Simulation summary

cyclo[CCHCHCHCH] adsorbed on Ni/Si-terminated NiSi(111) precovered with 13.0 Si per nm², 1.16 nm² cell
functional: rev-vdW-DF2
minimum adsorbate–surface C–Si distance: 1.87 Å
max. C-C bond length (adsorbate): 1.51 Å
max. C-H bond length (adsorbate): 1.10 Å

CH$_3$CH$_2$CHC adsorbed on the Co/Si-terminated CoSi$_2$(110) surface
functional: rev-vdW-DF2
minimum adsorbate–surface C–Si distance: 1.89 Å
max. C-C bond length (adsorbate): 1.54 Å

cyclo[CCCHCHCH] adsorbed on Si/Ti-terminated C54-TiSi2(131) (axes a < b < c)
functional: rev-vdW-DF2
minimum adsorbate–surface C–Si distance: 1.85 Å
minimum adsorbate–surface C–Ti distance: 2.27 Å
max. C-C bond length (adsorbate): 1.45 Å
adsorbate C–H bond length: 1.09 Å